crystal	symmetry	case	method	DOS within ~0.2 eV of EF [states/eV per atom]
ZrSe₃	Cmcm	at 1 GPa	LDA	0.269